Calculations on Sb2STe2 [R3m, No. 160] with DFT-LDA yield a directionally averaged hole effective mass (harmonic mean) of 0.192 mₑ.
Calculations on Mg2ZnCd3O6 [Cm] with DFT (PBE) yield a directionally averaged hole effective mass (harmonic mean) of 0.572 mₑ and an E_mix (ref. MgZn2O3 and MgCd2O3, both Cm) of 10.63 meV per atom.
With DFT (PBEsol), we obtain for MgZnSi2O6 [R3] (remark: doubtful) a directionally averaged hole effective mass (harmonic mean) of 2.140 mₑ.
Calculations on a sheet of AlCl3 [C2/m] (1 layer) with r2SCAN+D4 (remark: doubtful) yield a directionally averaged hole effective mass (harmonic mean) of 1.914 mₑ.
Calculations on ScInGaN3 [P3m1] with DFT (PBEsol) yield a directionally averaged hole effective mass (harmonic mean) of 0.668 mₑ, a Voigt–Reuss–Hill shear modulus of 106.6 GPa, a Hill Young's modulus E_H of 272.3 GPa, an elastic modulus C11 of 378.6 GPa and an elastic modulus C12 of 140.0 GPa.
Calculations on AgSbS3 [C2/m, No. 12] with MS2 (remark: doubtful) yield a directionally averaged hole effective mass (harmonic mean) of 2.764 mₑ.
With r2SCAN+D3(BJ), we obtain for Sc2SbAsSe4Te2 [Pm] a directionally averaged hole effective mass (harmonic mean) of 0.238 mₑ and an E_mix (ref. ScSbSe2Te and ScAsSe2Te, both R3m) of -0.864 meV per atom.
With PBE+D3(BJ), we obtain for 4H-CdI2 [P63mc] a directionally averaged hole effective mass (harmonic mean) of 0.719 mₑ.
With BLYP, we obtain for Sc3InGa2N6 [Cm] a directionally averaged hole effective mass (harmonic mean) of 0.616 mₑ.
With DFT (PBEsol), we obtain for In2ScGaAl4O12 [P1, No. 1] (remark: doubtful) a directionally averaged hole effective mass (harmonic mean) of 4.269 mₑ.
With PBE+D3(BJ), we obtain for an atomically thin sheet of α-Bi2Se3 (1 layer) a directionally averaged hole effective mass (harmonic mean) of 0.686 mₑ.
Calculations on an atomically thin sheet of ordered InTe0.5Se0.5 [Cm, No. 8] (2 layers) with r2SCAN+D3(BJ) yield a directionally averaged hole effective mass (harmonic mean) of 2.733 mₑ.